Simulation summary

[r2SCAN meta-GGA] Pd8Sn2Bi intermetallic (C2/m): intensity reflection coefficient at 450 nm = 52 %, intensity reflection coefficient at 550 nm = 53 %, intensity reflection coefficient at 633 nm = 57 %, intensity reflection coefficient at 650 nm = 58 %
[r2SCAN meta-GGA] calcium magnesium nickel germanide (Ca2MgNi4Ge3) (P-4m2): intensity reflection coefficient at 450 nm = 47 %, intensity reflection coefficient at 550 nm = 58 %, intensity reflection coefficient at 633 nm = 64 %, intensity reflection coefficient at 650 nm = 63 %
[r2SCAN meta-GGA] Li2MgHg3 intermetallic (P4/mmm): intensity reflection coefficient at 450 nm = 85 %, intensity reflection coefficient at 550 nm = 81 %, intensity reflection coefficient at 633 nm = 80 %, intensity reflection coefficient at 650 nm = 80 %
[r2SCAN meta-GGA] MgCuZn3 intermetallic (Cmcm): intensity reflection coefficient at 450 nm = 78 %, intensity reflection coefficient at 550 nm = 80 %, intensity reflection coefficient at 633 nm = 79 %, intensity reflection coefficient at 650 nm = 79 %
[r2SCAN meta-GGA] Sc4Pd2Ag intermetallic (R-3m): intensity reflection coefficient at 450 nm = 29 %, intensity reflection coefficient at 550 nm = 43 %, intensity reflection coefficient at 633 nm = 52 %, intensity reflection coefficient at 650 nm = 52 %
[r2SCAN meta-GGA] calcium manganese carbide (CaMn2C2) (I4/mmm): intensity reflection coefficient at 450 nm = 30 %, intensity reflection coefficient at 550 nm = 40 %, intensity reflection coefficient at 633 nm = 44 %, intensity reflection coefficient at 650 nm = 44 %
[r2SCAN meta-GGA] La2ZnGa3Al4 intermetallic (P-4m2): intensity reflection coefficient at 450 nm = 59 %, intensity reflection coefficient at 550 nm = 59 %, intensity reflection coefficient at 633 nm = 60 %, intensity reflection coefficient at 650 nm = 61 %
[r2SCAN meta-GGA] strontium gold antimonide (SrAu2Sb) (Cmcm): intensity reflection coefficient at 450 nm = 55 %, intensity reflection coefficient at 550 nm = 49 %, intensity reflection coefficient at 633 nm = 47 %, intensity reflection coefficient at 650 nm = 47 %
[r2SCAN meta-GGA] PdCuAg intermetallic (Cmcm): intensity reflection coefficient at 450 nm = 55 %, intensity reflection coefficient at 550 nm = 56 %, intensity reflection coefficient at 633 nm = 60 %, intensity reflection coefficient at 650 nm = 61 %
[r2SCAN meta-GGA] calcium palladium arsenide (CaPdAs) (P-6m2): intensity reflection coefficient at 450 nm = 41 %, intensity reflection coefficient at 550 nm = 35 %, intensity reflection coefficient at 633 nm = 32 %, intensity reflection coefficient at 650 nm = 30 %
[r2SCAN meta-GGA] La4Pt (I4/m): intensity reflection coefficient at 450 nm = 59 %, intensity reflection coefficient at 550 nm = 64 %, intensity reflection coefficient at 633 nm = 65 %, intensity reflection coefficient at 650 nm = 65 %
[r2SCAN meta-GGA] La2Rh2Zn intermetallic (C2/c): intensity reflection coefficient at 450 nm = 52 %, intensity reflection coefficient at 550 nm = 50 %, intensity reflection coefficient at 633 nm = 51 %, intensity reflection coefficient at 650 nm = 52 %